## NbVW (Imma)
r2SCAN meta-GGA results
optical reflectivity R at 450 nm: 62 %
optical reflectivity R at 550 nm: 61 %
optical reflectivity R at 633 nm: 61 %
optical reflectivity R at 650 nm: 61 %

## IrCu₂Zn (I4̄m2)
r2SCAN meta-GGA results
optical reflectivity R at 450 nm: 56 %
optical reflectivity R at 550 nm: 56 %
optical reflectivity R at 633 nm: 61 %
optical reflectivity R at 650 nm: 60 %

## Y₃Mg₂Rh₃Zn (Amm2)
r2SCAN meta-GGA results
optical reflectivity R at 450 nm: 57 %
optical reflectivity R at 550 nm: 55 %
optical reflectivity R at 633 nm: 55 %
optical reflectivity R at 650 nm: 57 %

## Zr₃Pd₃Zn₂Al (Amm2)
r2SCAN meta-GGA results
optical reflectivity R at 450 nm: 53 %
optical reflectivity R at 550 nm: 58 %
optical reflectivity R at 633 nm: 60 %
optical reflectivity R at 650 nm: 60 %

## BaAu₂Si₂ (P4/nmm)
r2SCAN meta-GGA results
optical reflectivity R at 450 nm: 49 %
optical reflectivity R at 550 nm: 47 %
optical reflectivity R at 633 nm: 52 %
optical reflectivity R at 650 nm: 53 %

## Sc₂MnNi₉ (P4/mmm)
r2SCAN meta-GGA results
optical reflectivity R at 450 nm: 58 %
optical reflectivity R at 550 nm: 60 %
optical reflectivity R at 633 nm: 59 %
optical reflectivity R at 650 nm: 59 %

## BiTi₄N₂S (P6̄m2)
r2SCAN meta-GGA results
optical reflectivity R at 450 nm: 53 %
optical reflectivity R at 550 nm: 51 %
optical reflectivity R at 633 nm: 56 %
optical reflectivity R at 650 nm: 56 %

## Tl₂RhBr₆ (Fm3̄m)
r²SCAN+rVV10 results
optical reflectivity R at 450 nm: 28 %
optical reflectivity R at 550 nm: 25 %
optical reflectivity R at 633 nm: 21 %
optical reflectivity R at 650 nm: 20 %

## MgNiSi₃ (Cmmm)
r2SCAN meta-GGA results
optical reflectivity R at 450 nm: 50 %
optical reflectivity R at 550 nm: 48 %
optical reflectivity R at 633 nm: 49 %
optical reflectivity R at 650 nm: 50 %

## Ni5ZnS (P4/mmm)
r2SCAN meta-GGA results
optical reflectivity R at 450 nm: 57 %
optical reflectivity R at 550 nm: 62 %
optical reflectivity R at 633 nm: 64 %
optical reflectivity R at 650 nm: 65 %

## YSc2Cu4Ge2Si2 (Immm)
r2SCAN meta-GGA results
optical reflectivity R at 450 nm: 49 %
optical reflectivity R at 550 nm: 50 %
optical reflectivity R at 633 nm: 50 %
optical reflectivity R at 650 nm: 49 %

## MoP (I4₁md)
r2SCAN meta-GGA results
optical reflectivity R at 450 nm: 49 %
optical reflectivity R at 550 nm: 49 %
optical reflectivity R at 633 nm: 48 %
optical reflectivity R at 650 nm: 47 %

## ZrPt₉In₂ (P4/mmm)
r2SCAN meta-GGA results
optical reflectivity R at 450 nm: 63 %
optical reflectivity R at 550 nm: 62 %
optical reflectivity R at 633 nm: 63 %
optical reflectivity R at 650 nm: 62 %

## La₆Si₂PBr₃ (C2/m)
r²SCAN+rVV10 results
optical reflectivity R at 450 nm: 30 %
optical reflectivity R at 550 nm: 24 %
optical reflectivity R at 633 nm: 23 %
optical reflectivity R at 650 nm: 23 %

## YbF2 (P42/mnm)
r2SCAN meta-GGA results
optical reflectivity R at 450 nm: 7 %
optical reflectivity R at 550 nm: 10 %
optical reflectivity R at 633 nm: 5 %
optical reflectivity R at 650 nm: 5 %

## MgTi₅Mn₄ (P4/mmm)
r2SCAN meta-GGA results
optical reflectivity R at 450 nm: 52 %
optical reflectivity R at 550 nm: 53 %
optical reflectivity R at 633 nm: 53 %
optical reflectivity R at 650 nm: 52 %

## Ti2Nb3Ru (P63/mmc)
r2SCAN meta-GGA results
optical reflectivity R at 450 nm: 54 %
optical reflectivity R at 550 nm: 56 %
optical reflectivity R at 633 nm: 62 %
optical reflectivity R at 650 nm: 63 %

## Y8SnAs3Te4 (R-3m)
r²SCAN+rVV10 results
optical reflectivity R at 450 nm: 33 %
optical reflectivity R at 550 nm: 27 %
optical reflectivity R at 633 nm: 29 %
optical reflectivity R at 650 nm: 29 %

## TlSe-type InGaTe₂
r²SCAN+rVV10 results
optical reflectivity R at 450 nm: 51 %
optical reflectivity R at 550 nm: 47 %
optical reflectivity R at 633 nm: 44 %
optical reflectivity R at 650 nm: 44 %

## Ca₂RhZn₃ (R3̄m)
r2SCAN meta-GGA results
optical reflectivity R at 450 nm: 56 %
optical reflectivity R at 550 nm: 61 %
optical reflectivity R at 633 nm: 63 %
optical reflectivity R at 650 nm: 65 %

## Sr2LaAl2Sb4 (C2/m)
r²SCAN+rVV10 results
optical reflectivity R at 450 nm: 43 %
optical reflectivity R at 550 nm: 37 %
optical reflectivity R at 633 nm: 39 %
optical reflectivity R at 650 nm: 39 %

## BaLa₃Se₄ (P6₃/mmc)
r²SCAN+rVV10 results
optical reflectivity R at 450 nm: 10 %
optical reflectivity R at 550 nm: 16 %
optical reflectivity R at 633 nm: 15 %
optical reflectivity R at 650 nm: 18 %

## RhIr₂Te₆ (C2/m)
r2SCAN meta-GGA results
optical reflectivity R at 450 nm: 54 %
optical reflectivity R at 550 nm: 50 %
optical reflectivity R at 633 nm: 48 %
optical reflectivity R at 650 nm: 48 %

## ScIr₂Al (Fm3̄m)
r2SCAN meta-GGA results
optical reflectivity R at 450 nm: 32 %
optical reflectivity R at 550 nm: 61 %
optical reflectivity R at 633 nm: 61 %
optical reflectivity R at 650 nm: 60 %